First-principles data

Hf₃Ta₂Ge₃ [P6₃/mcm] by DFT (LDA) -> D(E) averaged from about 0.4 eV below to about 0.4 eV above EF 0.569 states/eV per atom
AsSeCl [P3m1] by DD-r2SCANH -> calculated bandgap energy 1.6 eV
Ba₂CdZnO₂S₂ [P3m1], (112̄0) facet, 6.1 Å thick film by HISS -> CBM depth below vacuum 1.8 eV
InAl₄P₃Sb₂ [R3m], (112̄0) facet, 4.1 Å thick film by SOGGA -> CBM depth below vacuum 3.7 eV
In4SiGeS2Te4 [Amm2] by DFT (PBEsol) (remark: doubtful: a label or description may not fit the structure that was computed) -> ΔH_mix relative to In₂GeSTe₂ (I4mm) and In₂SiSTe₂ (I4mm) -0.275 meV atom⁻¹
MoIr₂ [Pnma], (100) facet, 7.1 Å thick film by DFT (PBEsol) -> D(E) averaged from about 0.2 eV below to about 0.2 eV above EF 1.077 states/eV per atom
InGaSe₃ [C2/m] by HSE03 -> calculated minimum direct energy gap 1.330 eV, hole effective mass (harmonic mean over directions) 0.773 m₀
Ca2Ag2CuNi7 [Pm] by DFT (PBEsol) -> bulk elastic modulus 133 GPa
Au3Cu3Ga [P63/m], (0001) surface, 11.2 Å film by vdW-DF3-opt1 -> vacuum work function 5.3 eV
Mg₂Cd₃S₂Se₃ [Cm], (010) facet, 8.4 Å thick film by hybrid DFT (HSE06) -> calculated bandgap energy 3.0 eV
Cs₃AgF₄ [Immm] by hybrid DFT (HSE06) -> volume 25 A^3/atom
Ge10Si3C3 [P3m1], neutral Si vacancy (next to 4 Ge), 48-atom cell, from the pure elements by DFT (PBEsol) (remark: doubtful: a label or description may not fit the structure that was computed) -> formation energy E_f -0.2 eV